Calculated properties

Formula  System  Method  Remark  E_th (thermochemical, 0 K) [eV]
gas-phase ion-pair formation e⁻ + Zr(NMe2)(OH)3 → Zr(NMe2)(OH)2⁺ + OH⁻ + e⁻  -  PBE0-D3(BJ)//ωB97X-D3(BJ)  not checked against measurements  9.46
the gas-phase dissociative ionization e⁻ + AlCl2(NSi2H6) → AlCl(NSi2H6) + Cl⁺ + 2 e⁻  -  B2GP-PLYP-D3(BJ)//ωB97X-D3(BJ)  not checked against measurements  17.88
formation of the CF₃⁺/SeCl⁻ ion pair in electron collisions with free Se(CF₃)Cl molecules  -  ωB97M-V//ωB97X-D3(BJ)  not checked against measurements  9.06
the gas-phase dissociative electron attachment e⁻ + SiHBrI → SiHI⁻ + Br  -  CCSD(T)//ωB97X-D3(BJ)  not checked against measurements  1.07
dissociative electron attachment to gas-phase SiH₂(AsH₃) yielding H⁻ and SiH(AsH₃)  -  r2SCAN-D4//ωB97X-D3(BJ)  not checked against measurements  2.38
the gas-phase dissociative ionization e⁻ + Nb(NtBu)F2 → NbF2⁺ + NtBu + 2 e⁻  -  B2GP-PLYP-D3(BJ)//ωB97X-D3(BJ)  not checked against measurements  13.56
RuI₂(CO)₂⁻ formation through loss of neutral CO in DEA to gaseous RuI₂(CO)₃  -  PBE0-D3(BJ)//ωB97X-D3(BJ)  not checked against measurements  -1.78
the gas-phase dissociative electron attachment e⁻ + ZnMe(O2CH) → ZnMe⁻ + O2CH  -  PBE0-D3(BJ)//ωB97X-D3(BJ)  not checked against measurements  3.67
gas-phase dissociative ionization e⁻ + PtMe2 → PtMe + CH3⁺ + 2 e⁻  -  ωB97M-V//ωB97X-D3(BJ)  not checked against measurements; includes a large, rough spin-orbit shift  12.27
gas-phase ion-pair formation e⁻ + HfCp → Hf⁺ + Cp⁻ + e⁻  -  r2SCAN-D4//ωB97X-D3(BJ)  not checked against measurements; an atom's spin-orbit lowering may be too small  9.11
gas-phase EI fragmentation pathway WCl₂Br + e⁻ → WCl₂ + Br⁺ + 2e⁻  -  ωB97M-V//ωB97X-D3(BJ)  not checked against measurements; a ground state's spin is unsure  15.45
the gas-phase dissociative electron attachment e⁻ + Al(OAc)3 → Al(OAc)2 + OAc⁻  -  PBE0-D3(BJ)//ωB97X-D3(BJ)  not checked against measurements  2.68
gas-phase EI fragmentation pathway PO₂Cl + e⁻ → PO₂ + Cl⁺ + 2e⁻  -  CCSD(T)//ωB97X-D3(BJ)  not checked against measurements  16.33
gas-phase dissociative electron attachment e⁻ + Si(allyl)Cl3 → SiCl3 + allyl⁻  -  CCSD(T)//ωB97X-D3(BJ)  not checked against measurements  2.89
gas-phase dissociative electron attachment e⁻ + MoEtCl3 → MoCl3⁻ + C2H5  -  r2SCAN-D4//ωB97X-D3(BJ)  not checked against measurements  -0.11
gas-phase dissociative electron attachment e⁻ + ZnMe(NCO) → Zn(NCO) + CH3⁻  -  r2SCAN-D4//ωB97X-D3(BJ)  not checked against measurements  3.25
the gas-phase dissociative ionization e⁻ + WO2 → WO⁺ + O + 2 e⁻  -  r2SCAN-D4//ωB97X-D3(BJ)  not checked against measurements  14.91
gas-phase dissociative electron attachment e⁻ + GeCl3(StBu) → GeCl3 + StBu⁻  -  B2GP-PLYP-D3(BJ)//ωB97X-D3(BJ)  not checked against measurements  1.17
gas-phase dissociative ionization e⁻ + Ir(CO)(PMe3) → Ir(PMe3) + CO⁺ + 2 e⁻  -  PBE0-D3(BJ)//ωB97X-D3(BJ)  not checked against measurements  16.49
electron-impact ion-pair formation from gas-phase SOF₃ giving SF₃⁺ and O⁻  -  B2GP-PLYP-D3(BJ)//ωB97X-D3(BJ)  not checked against measurements  10.88
electron-induced ionization and fragmentation of an isolated TiH₃(SH) molecule into a rearranged TiH₃⁺ ion and a neutral SH fragment (2 outgoing electrons)  -  CCSD(T)//ωB97X-D3(BJ)  not checked against measurements; a large triples correction  10.60
gas-phase formation of a rearranged OAc⁺ ion via e⁻ + Fe(OAc)₂ → Fe(OAc) + OAc⁺ + 2e⁻  -  B2GP-PLYP-D3(BJ)//ωB97X-D3(BJ)  not checked against measurements; a ground state's spin is unsure  12.49
gas-phase dissociative ionization e⁻ + SiMe2Br → SiMe2 + Br⁺ + 2 e⁻  -  r2SCAN-D4//ωB97X-D3(BJ)  not checked against measurements  15.27
the gas-phase dissociative ionization e⁻ + CF3OCF=CF2 → CF2OCFCF2⁺ + F + 2 e⁻  parent molecule: perfluoro(methyl vinyl ether)  r2SCAN-D4//ωB97X-D3(BJ)  -  13.25